Simulation summary

Formula, Method, Transition-state C–H bond length for the bond being broken [Å], "Absolute value of the transition-state imaginary frequency, frozen slab [cm^-1]", Transition-state net Bader charge of the adsorbate [e], ZPVE correction to the forward barrier height [eV]
conversion of the ring species cyclo[CH(O)CH2CHCHCHCH]* to cyclo[CCHCH2CH(O)CHCH]* with release of H* onto Ru(10-15), rev-vdW-DF2, 1.63, 895, -0.93, -0.17
bond scission of adsorbed CH3CHOH that gives CH3COH* and H* on rhodium (111), rev-vdW-DF2, 1.49, 682, -0.11, -0.15